Crystal, Symmetry, System, Theory, Theoretical electronic band gap [eV], expt.
ScTa2Ru, Immm, "(100) surface, 9.5 Å film", r2SCAN+SOC, 0.00, -
AlB2-type tantalum diboride (11-20), "P6/mmm, #191", d_slab = 4.6 Å, BLYP, 0.00, "bulk TaB2 (P6/mmm): band gap 0 eV (metallic, no gap)"
Nb2Sn3, Cmce, -, HSE, 0.00, -
AuMoTi2 (110), "P4/mmm, #123", d_slab = 11.3 Å, GGA-PBEsol, 0.00, -